DFT results

crystal	case	theory	remark	inclination of the molecular tails to the surface normal [deg]
Mo(110) (clean surface)	ordered monolayer of the phosphonic acid C6H7O3P (R-PO(OH)2 → RPO3* + H2, R = phenyl), 3.58 molecules per nm², 1 per cell	rev-vdW-DF2	this kind of calculation missed its lab check; such tilts were far too large	11
clean α-Al2O3(0001) surface	ordered monolayer of the sulfonic acid C4H10O3S (R-SO3H → RSO3* + H*, R = butyl, H* on a surface anion), 5.11 molecules per nm², 1 per cell	rev-vdW-DF2	this kind of calculation missed its lab check; such tilts were far too large	37
Ru(0001) (clean surface)	ordered monolayer of the carboxylic acid C13H23F3O2 (R-COOH → RCOO* + ½ H2, R = 12,12,12-trifluorododecyl), 3.97 molecules per nm², 1 per cell	rev-vdW-DF2	this kind of calculation missed its lab check; such tilts were far too large	45
W(110) (clean surface)	ordered monolayer of the thiol C6H5F9S (R-SH → RS* + ½ H2, R = 1H,1H,2H,2H-perfluorohexyl), 3.54 molecules per nm², 1 per cell	rev-vdW-DF2	this kind of calculation missed its lab check; such tilts were far too large	38
bare monoclinic HfO2(-111) substrate	ordered monolayer of the thiol C4H10S (R-SH → RS* + H*, R = butyl, H* on a surface anion), 2.29 molecules per nm², 1 per cell	rev-vdW-DF2	this kind of calculation missed its lab check; such tilts were far too large	76
Cu(111) (clean surface)	ordered monolayer of the phosphonic acid C12H24F3O3P (R-PO(OH)2 → RPO3H* + ½ H2, R = 12,12,12-trifluorododecyl), 4.55 molecules per nm², 1 per cell	rev-vdW-DF2	this kind of calculation missed its lab check; such tilts were far too large	38
Co(0001) (clean surface)	ordered monolayer of the amine C4H11N (R-NH2 → RNH2*, R = butyl), 4.76 molecules per nm², 1 per cell	rev-vdW-DF2	this kind of calculation missed its lab check; such tilts were far too large	18